Q: What does r²SCAN give for a random solid solution of ZnGe0.75Ti0.25O3 (R-3)?
A: The formation energy per atom is -1.97 eV atom⁻¹.